Computed values

Task: estimate the r2SCAN on r2SCAN+rVV10 geometries result for the adsorbed product of the step Ru(chd)(CO)3 → Ru(chd)(CO)2* + CO (chd = 1,3-cyclohexadiene) on hydroxylated m-HfO2(-111) with terminal and bridging OH coverages of 2.3 and 2.3 nm⁻² (surface coverage 0.76 nm⁻²) (remark: the product may have lower forms).
Answer: vacuum-level shift upon adsorption (vs. the adsorbate-free surface) -0.15 eV

Task: estimate the r2SCAN on r2SCAN+rVV10 geometries result for the adsorbed product of the step O-H* + HfBr4 → O-HfBr3* + HBr on hydroxyl-terminated α-Al2O3(0001) at a bridging OH coverage of 15.3 nm⁻² (surface coverage 0.73 nm⁻²) (remark: the product may have lower forms).
Answer: vacuum-level shift upon adsorption (vs. the adsorbate-free surface) 1.63 eV

Q: What does r2SCAN on r2SCAN+rVV10 geometries give for the adsorbed product of the step Hf-O-H* + Ti(OMe)4 → Hf-O-Ti(OMe)3* + MeOH (earlier: HfCl4 binds at O-H and loses Cl as HCl, then H2O replaces the grafted group's Cl with OH, releasing HCl (three times)) on α-cristobalite SiO2(101) with 4.9 single silanols per nm² (coverage 0.61 per nm²) (remark: the product may have lower forms)?
A: The vacuum-level shift upon adsorption (vs. the adsorbate-free surface) is -0.89 eV.

Q: What does r2SCAN on r2SCAN+rVV10 geometries give for the adsorbed product of the step N-H* + N-Hf(NEtMe)3* → (N)2Hf(NEtMe)2* + HNEtMe (earlier: Hf(NEtMe)4 binds at N-H and loses NEtMe as HNEtMe) on β-Si3N4(0001) surface with 6.0 NH2 and 6.0 NH groups per nm² (surface coverage 0.67 nm⁻²) (remark: the product may have lower forms)?
A: The vacuum-level shift upon adsorption (vs. the adsorbate-free surface) is 0.29 eV.